Computed values

crystal, symmetry, case, measured, theory, result
orthorhombic chromic anhydride, Ama2, -, optical gap = 2.0 eV, r²SCAN, theoretical electronic band gap 2.39 eV
HfRe2BC, Cmcm, -, -, GGA-PBE, E_form -0.32 eV atom⁻¹
cubic chromic fluoride, Im-3, -, -, r2SCAN+U, volume per atom 12.4 Å³ per atom
La2InSe4Cl, Pbam, "gap: HSE06, wavelength: 589, thickness: 500", -, r2SCAN+rVV10, theoretical Kane parameter Ep for the transition across the lowest direct bandgap 0.59 eV
tetragonal rubidium tetrachloroferrate(III), I41/a, -, -, r2SCAN+U, theoretical electronic band gap 2.89 eV
monoclinic Cs2FeO5V, P21, -, -, r²SCAN, volume per atom 20.9 Å³ per atom
orthorhombic AgBiCdSe3, Cmcm, -, -, HSE, theoretical electronic band gap 0.41 eV
tetragonal CuNaS, P4/nmm, -, -, r²SCAN, volume per atom 16.6 Å³ per atom
monoclinic Cl3Cr2PSe3, Cc, -, -, GGA-PBE, "largest local moment 2.74 Bohr magnetons; saturation magnetization 0.32 T; lowest energy among non-FM spin configurations, referenced to FM 18 meV per magnetic atom"
tetragonal AsFeRh2, I4/mmm, -, -, r²SCAN, ρ_calc 10.15 g/cc; ΔE vs. competing phases 211 meV/atom; cohesive energy (E_coh) 4.80 eV atom⁻¹; density of states at the Fermi level 0.68 per eV per atom
rhombohedral Fe8N7, R-3m, -, -, r²SCAN, magnetic moment per atom 0.00 μ_B/atom
orthorhombic MnNbP, Pnma, "double counting: fixed, kelvin: 600", -, PBEsol+DMFT at 600 K with a fixed double counting, "DMFT magnetic-ion character of the band-edge states (lesser of the two edge values, 0 if there is no gap or a broad band defines it) 0.0 %; mean persistent Mn moment (DMFT) 1.4 Bohr magnetons"
tetragonal NiZnZr4, I422, -, -, r²SCAN, shear modulus of elasticity 15 GPa; Young's modulus of elasticity 43 GPa
Sr3Rh(CN)3, P63/m, -, -, r²SCAN, E_form -0.73 eV atom⁻¹
NaNbN2, R-3m, -, -, GW (G₀W₀@r2SCAN), theoretical electronic band gap 1.79 eV
hexagonal AsMgPd, P63/mmc, -, -, r²SCAN, theoretical electronic band gap 0.00 eV
rhombohedral MgNaO4V, R-3, -, -, r²SCAN, volume per atom 13.7 Å³ per atom
orthorhombic CITa, Pmmn, -, -, r2SCAN+rVV10, magnetic moment per atom 0.00 μ_B/atom
orthorhombic F6LaLu, Pmc21, -, -, r²SCAN, theoretical electronic band gap 6.83 eV
orthorhombic CuSe3ThTl, Cmcm, -, -, HSE06 with spin-orbit coupling, theoretical electronic band gap 2.48 eV
vacancy-ordered double perovskite potassium hexachlorohafnate(IV), -, -, -, HSE, theoretical electronic band gap 5.33 eV
hexagonal Ac3Pt4Si, P-6, -, -, r²SCAN, magnetic moment per atom 0.00 μ_B/atom
monoclinic Ba2CoSe4, P2/m, -, -, r2SCAN+rVV10, "largest local moment 2.16 Bohr magnetons; saturation magnetization 0.00 T; lowest energy among non-FM spin configurations, referenced to FM -200 meV per magnetic atom"
LiNbO3-type zinc metatitanate, R3c, -, -, r²SCAN, magnetic moment per atom 0.00 μ_B/atom